PBE run on Ba6GeN2Te in P-6m2, +0.5% biaxial strain in the (0001) plane finished: calculated smallest direct gap = 0.386 eV
r2SCAN run on SnGeSi4 in Cm, +2.4% uniaxial strain along [100], other dimensions held finished: mean distance to the nearest neighbour = 2.417 Å, shortest distance from Si to its first shell of neighbours = 2.352 Å, longest distance from Si to its first shell of neighbours = 2.637 Å